DFT results

| crystal | case | theory | remark | stable charge with the Fermi level at the VBM of amorphous InGa3Zn2O8 [e] | stable charge with the Fermi level at the CBM of amorphous InGa3Zn2O8 [e] |
|---|---|---|---|---|---|
| nitrogen substituting for oxygen together with added hydrogen near the amorphous HfO2/amorphous InGa3Zn2O8 interface | d_int = 2.3 Å (in a-InGa3Zn2O8, from interface #1) | HSE06 | one site in one model; shallow levels aren't counted; the passivant doesn't stay bonded at the defect; includes a wider rearrangement of the stack; a more oxidized form may be more stable; its depth differs with its charge | 6 | 0.00 |
| Cu on Ga's site near the interface of amorphous Al2O3 on amorphous InGa3Zn2O8 | 0.4 Å into the amorphous InGa3Zn2O8 from interface 1, at a site bonded to 4 O | r2SCAN | one site in one model; shallow levels aren't counted; includes a wider rearrangement of the stack; its depth differs with its charge | 3 | -1 |